Crystal & System & Method & Remark & Result \\
\hline
bare TiN(100) slab & H2 adsorbed on a full inhibitor layer of methanesulfonic acid (bound by MeSO3H → CH3SO3* + ½ H2; 5.6 per nm²), 1.78 nm² supercell, gas pressure 10 Pa & transition-state theory on rev-vdW-DF2//r²SCAN+rVV10 & r2SCAN+rVV10 missed its lab check on layers' densities and losses & log10 of the equilibrium fractional coverage by the intact molecule, ignoring reactions (250 °C) -7.6 \\
W (110), bare & MoCl5 adsorbed on a full inhibitor layer of 1,2-ethanedithiol (bound by ethanedithiol → C2H5S2* + ½ H2; 3.4 per nm²), less one molecule per cell,, 1.48 nm² supercell, gas pressure 10 Pa & transition-state theory on r²SCAN+rVV10 & not checked against measurements; the inhibitors move aside, over an unknown barrier; with estimated vibrations & log10 of the equilibrium fractional coverage by the intact molecule, ignoring reactions (400 °C) 0.0 \\
a-HfO2:OH (6.7 per nm²) with O-Ru(dmpd)* from the O-H* + Ru(dmpd)2 → O-Ru(dmpd)* + Hdmpd step & H2 adsorbed, 1.19 nm² supercell, gas pressure 10 Pa & transition-state theory on r²SCAN+rVV10 & not checked against measurements; one patch of a glass that a learned potential made; the precursor's own reaction is doubtful & log10 of the equilibrium fractional coverage by the intact molecule, ignoring reactions (250 °C) -7.4 \\
methylated amorphous SiO2 (a model of SiOCH), with 2.8 Si-CH3 and 1.4 OH per nm² & bis(1-dimethylamino-2-propoxo)nickel adsorbed, 1.45 nm² cell, gas at 10 Pa & transition-state theory on HSE06-D3(BJ)//r²SCAN+rVV10 & not checked against measurements; one patch of a glass that a learned potential made; the slab may have a lower form & log10 of the equilibrium fractional coverage by the intact molecule, ignoring reactions (250 °C) -1.5 \\
Cu (111), bare & dicarbonyl(cyclopentadienyl)cobalt adsorbed on a full inhibitor layer of acetic acid (bound by AcOH → C2H3O2* + ½ H2; 6.7 per nm²), less one molecule per cell,, 1.48 nm² supercell, gas pressure 10 Pa & transition-state theory on rev-vdW-DF2//r²SCAN+rVV10 & not checked against measurements; with estimated vibrations & log10 of the equilibrium fractional coverage by the intact molecule, ignoring reactions (250 °C) -8.8 \\
Ru (0001), bare & bis(ethylcyclopentadienyl)ruthenium adsorbed on a full inhibitor layer of 1-hexene (bound by BuCHCH2 → C6H11* + ½ H2; 4.4 per nm²), less one molecule per cell,, 1.57 nm² supercell, gas pressure 10 Pa & transition-state theory on rev-vdW-DF2//r²SCAN+rVV10 & not checked against measurements; with estimated vibrations & log10 of the equilibrium fractional coverage by the intact molecule, ignoring reactions (250 °C) -6.7 \\